Q: What does DFT-HSE06 give for Si-site Ge (5-fold site) in La2Rh4Si3Ti (space group C222) (1 in 9)?
A: The average DOS within approximately ±0.4 eV of the Fermi level is 0.475 states/eV per atom.

Q: What does DFT-PBEsol give for a (010)-oriented slab of Ca2O4V (about 14 Å thick (on the ordered crystal's own axes), with Sr for the outermost Ca)?
A: The ionisation energy is 1.40 eV.

Q: What does DFT-r2SCAN give for Cu-site Pb in AsCu3S4 (space group P-43m) (1 in 12)?
A: The substitutional energy is 1.07 eV.

Q: What does DFT-r2SCAN give for the (010) face of Cd4MgSeTe4 (space group Cm) (9.1 Å film)?
A: The surface formation energy is 0.29 J/m².

Q: What does DFT-PBEsol give for Ti substituting for Na in Na (space group Im-3m) (1 in 32)?
A: The cell parameter a is 4.132 Å, the ⟨d_NN⟩ (dopant site, 8-fold coordination) is 3.434 Å and the relative variation of the volume per atom is -2.854 %.

Task: estimate the HISS+SOC result for the (100) face of GeOSr3 (space group Pnma) (3.5 Å film).
Answer: ionisation energy 2.57 eV

Q: What does DFT-r2SCAN give for the (110) face of Ba2LaO6Rh (space group Fm-3m) (9.0 Å film)?
A: The workfunction is 4.09 eV.

Task: estimate the DFT-r2SCAN result for Po3Se (space group Im-3m).
Answer: atomic volume 33.5 Å³ per atom

Q: What does DFT-HSE06 give for KNa2O4V (space group I-42m)?
A: The theoretical bandgap energy is 5.66 eV.

Q: What does DFT-PBEsol give for Ni-site Cu in ILi2NiO6 (space group R3) (1 in 4) (remark: doubtful: the cell isn't fully relaxed)?
A: The average DOS within approximately ±0.4 eV of the Fermi level is 0.296 states/eV per atom, the degree of spin polarisation around E_F is 57.16 %, the total spin moment per cell is 1 μB and the maximum site-projected spin moment is 0.758 μB.

Q: What does SOGGA11 give for a neutral Sn vacancy defect (site 5 of 7) in Si9Sn7 (space group Cm) (48-atom cell) (remark: doubtful: a label or description may not fit the structure that was computed)?
A: The total spin moment per cell is 0.052 μB and the maximum site-projected spin moment is 0.004 μB.

Q: What does vdW-DF-C09 give for In-site Cu in InPd3 (space group Pm-3m) (12.5% Cu)?
A: The average DOS within approximately ±0.4 eV of the Fermi level is 0.815 states/eV per atom.